First-principles data

Calculations on CsK2I3 (P-3m1) with PBEsol yield a θ_D from the mean sound velocity of 115.3 K. With r2SCAN, we obtain for FeZn3Te4 (P-42m) a θ_D from the mean sound velocity of 216.1 K. With PBEsol, we obtain for HfSiC2 (P63mc) a θ_D from the mean sound velocity of 394.7 K. With MACE-MPA-0 (machine-learned potential), we obtain for BGe2P (I-42d) a θ_D from the mean sound velocity of 406.5 K. Calculations on Be4Mg3Se2Te5 (R3m) with PBEsol yield a θ_D from the mean sound velocity of 256.4 K. Calculations on LaBiO2Te (I4mm) with PBEsol yield a θ_D from the mean sound velocity of 245.9 K. Calculations on Sc2GaAlN4 (P4/mmm) with PBEsol yield a θ_D from the mean sound velocity of 860.7 K. Calculations on LiSbS2 (Pnma) with rVV10 yield a θ_D from the mean sound velocity of 238.5 K. Calculations on Cs3KAg4O4 (P1) with PBEsol yield a θ_D from the mean sound velocity of 128.7 K. With HISS, we obtain for Sr2Ag (Pnnm) a θ_D from the mean sound velocity of 135.2 K. Calculations on Hf3TaPt8 (Immm) with MACE-MPA-0 (machine-learned potential) yield a θ_D from the mean sound velocity of 230.1 K. With PBEsol, we obtain for La6SbPSe4 (C2/m) a θ_D from the mean sound velocity of 264.5 K. Calculations on La2Hf2O7 (C2/m) with r2SCAN yield a θ_D from the mean sound velocity of 257.4 K. With PBEsol, we obtain for Cs2Na3AgF6 (C2) a θ_D from the mean sound velocity of 236.1 K. With r2SCAN, we obtain for KRb2TeF (P4/mmm) a θ_D from the mean sound velocity of 198.9 K. Calculations on YGe2TaO8 (I-4m2) with PBEsol yield a θ_D from the mean sound velocity of 531.2 K. Calculations on Sr2SnSiGe (Pm) with PBEsol yield a θ_D from the mean sound velocity of 265.0 K. With PET-MAD-S 1.6 (machine-learned potential), we obtain for Cs2KLa3Se6 (C2/m) a θ_D from the mean sound velocity of 225.8 K. Calculations on BaNb2O6 (C2/m) with PBEsol yield a θ_D from the mean sound velocity of 379.8 K. Calculations on HfRhPdAg (Pmmm) with HSE06 yield a θ_D from the mean sound velocity of 328.2 K. With PBEsol, we obtain for VMo2 (C2/m) a θ_D from the mean sound velocity of 462.1 K. With PBEsol, we obtain for KRb2Cu3P2 (R-3m) a θ_D from the mean sound velocity of 176.5 K. Calculations on TiRh2Li (P4/mmm) with HSEsol yield a θ_D from the mean sound velocity of 424.2 K. Calculations on Ir2In2B (Immm) with HSE06 yield a θ_D from the mean sound velocity of 311.5 K.